| formula | symmetry | case | functional | mean-field Curie temperature from HSE06 energy mapping [K] | θ_CW (HSE06, fit to magnetic configurations) [K] | spin-wave bandwidth (HSE06, total-energy mapping) [meV] | magnon stiffness by total-energy mapping with HSE06 [meV Å²] |
|---|---|---|---|---|---|---|---|
| Cu₂Mo₃O₁₂ | R3̄c | transition: Curie | HSE06 fit to orders | 45 | 45 | 27 | 45 |